1. Ti2ZrN3 in I4/mmm, No. 139: PBE lattice constant a 3.109 Å, lattice constant c 13.15 Å
2. Mo3TaN4 in P-3m1, No. 164, (10-10) face, 4.9 Å slab: WC calculated band gap 0.00 eV
3. BiTl2K in Fm-3m, No. 225: PET-MAD-S 1.6 (machine-learned potential) volume 33.4 Å³ per atom
4. chalcopyrite silver indium selenide, (110) face, 4.3 Å slab: PET-OMat-S (machine-learned potential) surface energy 0.22 J/m²
5. In2SeS in P3m1, No. 156, freestanding sheet, 3 monolayers: optB88-vdW (remark: doubtful) electron affinity 5.10 eV
6. alpha-HgI2 in P42/nmc, sheet, 1 layer: PBE+D3(BJ) electron effective mass 0.45 electron masses
7. TaWTe4 in P-6m2, neutral W vacancy, 24-atom cell, from the pure elements: rev-vdW-DF2 formation energy 2.24 eV
8. CsCuO in Cmcm, F substituting for O, 25% F: r2SCAN+D4 calculated widest gap near the Fermi level 0.937 eV, calculated gap between filled and empty levels 0.000 eV